Task: estimate the r2SCAN+SOC result for the (100) face of Pd2Pt5Mg [No. 139] (5.8 Å film).
Answer: work function 5.08 eV

Q: What does DFT (PBEsol) give for a (100)-oriented film of CoZr2Sc (about 9 Å thick (on the ordered crystal's own axes), with Ni for the outermost Co)?
A: The work function is 3.59 eV.

Q: What does DFT (PBEsol) give for the (001) surface of YNiGe2 [Cmcm] (4.1 Å film)?
A: The work function is 4.35 eV.

Q: What does hybrid DFT (HSE06) give for the (110) surface of Hf2NbCN2 [I4mm] (11.2 Å film)?
A: The work function is 2.68 eV.

Q: What does DFT (r2SCAN) give for the (100) face of Au2RhSc [No. 139] (9.7 Å film)?
A: The work function is 4.39 eV.

Q: What does DFT (r2SCAN) give for the (100) surface of Pb2CdSSe2 [Imm2] (10.3 Å film)?
A: The work function is 4.42 eV.

Q: What does hybrid DFT (HSE06) give for the (11-20) face of Ca5Sr3 [No. 166] (8.0 Å film)?
A: The work function is 2.71 eV.

Q: What does DFT-LDA give for the (100) face of IrCaB [No. 12] (10.4 Å film)?
A: The work function is 4.35 eV.

Task: estimate the DFT (PBEsol) result for the (110) face of Ni2PtRu [No. 123] (11.2 Å film).
Answer: work function 5.24 eV

Task: estimate the HSEsol result for a (110)-oriented film of Zn2ZrY (about 7 Å thick (on the ordered crystal's own axes)).
Answer: work function 3.77 eV

Q: What does hybrid DFT (HSE06) give for the (110) face of half-Heusler PtYbSb (9.2 Å film)?
A: The work function is 3.60 eV.

Task: estimate the DFT (PBEsol) result for the (101) face of Pt5Fe4Nb [No. 123] (10.8 Å film).
Answer: work function 4.74 eV